ThNI [P4/nmm]
functional: rev-vdW-DF2
effective mass of electrons: 0.73 m_e

NiPtBa2 [R3m], (11-20) face, thickness t = 8.6 Å
functional: MACE-MPA-0 (machine-learned potential)
surface energy σ: 0.44 J m-2

Zr4CuAs [P4/mcc]
functional: hybrid DFT (HSE06)
density of states N(E) averaged over approximately EF ± 0.4 eV: 0.680 states/eV per atom

Al7Ag2LaCa2 [R-3m]
functional: DFT (r2SCAN)
volume: 20.5 A^3/atom

PtFe3 [Pm-3n], neutral Fe on the Pt site, 32 atoms per supercell
functional: r²SCAN+rVV10
density of states N(E) averaged over approximately EF ± 0.4 eV: 0.485 states/eV per atom
degree of spin polarisation around EF: -45.41 %
net spin magnetisation per cell: 75.45 μB
maximum local spin moment: 3.064 μB

In2Ti6N [P4/mmm], substitutional Sn impurity at the Ti site (14-fold site), with 4.17% tin
functional: DFT (PBEsol)
density of states N(E) averaged over approximately EF ± 0.4 eV: 1.174 states/eV per atom

Ag2Pd5Zr [I4/mmm], (1 0 0) face, thickness t = 8.1 Å
functional: hybrid DFT (HSE06)
calculated Eg: 0.00 eV

Ga5Al3Sb8 [Amm2], neutral Ga-on-Sb antisite (site 3 of 5), 32-atom cell, from the pure elements
functional: DFT (PBEsol)
formation enthalpy: 1.56 eV

Al7P4Sb3 [R3], substitutional Te impurity at the Sb site, 1/12 substitution
functional: hybrid DFT (HSE06)
calculated max. energy gap near EF: 1.804 eV
calculated energy gap between occupied and unoccupied states: 0.000 eV

Ga6P5Sb [Cm], (0 1 0) face, thickness t = 17.6 Å
functional: hybrid DFT (HSE06)
mean nearest-neighbour distance: 2.328 Å
film thickness t from the outermost nuclear positions: 16.25 Å
shortest interatomic distance d_min: 2.213 Å

Au5Y4La [P4/mmm], (1 1 0) face, thickness t = 7.5 Å
functional: DFT (PBEsol)
surface energy σ: 1.07 J m-2

CsLuTe2 [R-3m]
functional: DFT (r2SCAN)
volume: 38.4 A^3/atom

AlGeP [P3m1], (11-20) surface, 7.8 Å film
functional: HSEsol
E_vac − E_CBM: 4.44 eV

PdPt4Ag3 [Amm2]
functional: DFT (PBEsol)
volume: 15.4 A^3/atom

YCaS2 [C2/m]
functional: r²SCAN+SOC
density of states N(E) averaged over approximately EF ± 0.4 eV: 0.341 states/eV per atom

ScPdCuSn [F-43m], neutral H interstitial, 32-atom cell, from the pure elements
functional: r²SCAN+D3(BJ)
formation enthalpy: 0.57 eV